First-principles data

DFT (r2SCAN) run on ScSeF in P63mc finished: compression modulus = 85 GPa
PET-OMat-S (machine-learned potential) run on W3VC2N2 in P3m1 finished: compression modulus = 354 GPa
DFT (PBEsol) run on Ni5CoSi3 in I-4m2 finished: compression modulus = 191 GPa
hybrid DFT (HSE06) run on KFeO3 in Pm-3m finished: compression modulus = 120 GPa
PET-MAD-S 1.6 (machine-learned potential) run on In2CuAuSb4 in P3m1 finished: compression modulus = 59 GPa
PET-OMat-S (machine-learned potential) run on In2V2C in P63/mmc finished: compression modulus = 109 GPa
DFT (r2SCAN) run on GaV3Mn2S8 in R-3m (remark: not the ground state) finished: compression modulus = 86 GPa
DFT (PBEsol) run on PtHf3 in Pm-3n finished: compression modulus = 159 GPa